First-principles data

compound & case & method & remark & Bader charge of the reacting N atom at the transition state [e] & Bader charge of the reacting H atom at the transition state [e] & Bader charge of the reacting Mo atom at the transition state [e] & Bader charge of the reacting Cl atom at the transition state [e] \\
\hline
amorphous Si3N4 with 4.3 NH2 and 4.3 NH per nm² & reaction N-H* + MoCl5 → N-MoCl4* + HCl at a full inhibitor layer of 1,2-ethanedithiol (bound by ethanedithiol + NH2* → C2H5S2* + NH3; 3.4 per nm²), 1.16 nm² cell & r2SCAN+rVV10 & one patch of a glass that a learned potential made; the reference layer relaxed to a lower form; the slab has a lower form & -1.92 & 0.42 & 2.07 & -0.59 \\